Al<sub>2</sub>CaSe<sub>4</sub> [I422, no. 97] was studied in PET-OMAD-S (machine-learned potential), where its minimum optical phonon frequency ω<sub>min</sub> at the Γ point (imaginary modes negative) equals 63.73 cm-1.